DFT results

1. trigonal BaSrS2O8 (P-3m1): r2SCAN+D3(BJ)-ATM mean electronic relative permittivity 2.368, long-wavelength refractive index (mean over directions) 1.539, birefringence (extraordinary less ordinary index) -0.009